compound & case & functional & remark & O 1s core ionization energy (relative to the vacuum level of the surface with no adsorbate, calibrated using one experimental peak) [eV] & O 1s CLS relative to the substrate component [eV] \\
\hline
pristine MgO(100) & O atom (bonded to C; O-C 1.15 Å) of intact adsorbed Mo(CO)6, coverage 0.71 per nm² & PBEsol ΔSCF on r2SCAN+rVV10 geometries & its lab check passed, but had no case like this; a bond of the surface opens & 537.34 & 3.30 \\